Simulation summary

- ordered PbCdS0.5Se1.5 (Cm, #8): PBEsol directional harmonic mean hole mass ⟨1/mh*⟩⁻¹ 0.415 m₀
- C8H8BrNSe2 (P2_1, #4): r2SCAN (remark: doubtful) directional harmonic mean hole mass ⟨1/mh*⟩⁻¹ 4.550 m₀
- Ca2O6ScTa (Fm-3m, #225), in the ScPb2TaO6 lattice: BEEF-vdW (remark: doubtful) directional harmonic mean hole mass ⟨1/mh*⟩⁻¹ 1.409 m₀
- Ca3In3O14Si2Ta (P321, #150): PBEsol (remark: doubtful) directional harmonic mean hole mass ⟨1/mh*⟩⁻¹ 3.884 m₀
- O6Sc2SnZn (R3, #146): PBEsol directional harmonic mean hole mass ⟨1/mh*⟩⁻¹ 1.832 m₀, modulus of rigidity (Hill average) 64.23 GPa, polycrystalline Young's modulus (Hill) 171.1 GPa, elastic tensor component C11 286.1 GPa, elastic tensor component C12 152.6 GPa
- Ba2BrKO6 (R-3, #148): revTPSS (remark: doubtful) directional harmonic mean hole mass ⟨1/mh*⟩⁻¹ 4.223 m₀
- ordered CuLuSe1.75S0.25 (Imm2, #44): PBEsol directional harmonic mean hole mass ⟨1/mh*⟩⁻¹ 1.098 m₀
- Ag2BiCl6Na (R3, #146), external pressure of 6 GPa: PBEsol (remark: doubtful) directional harmonic mean hole mass ⟨1/mh*⟩⁻¹ 3.500 m₀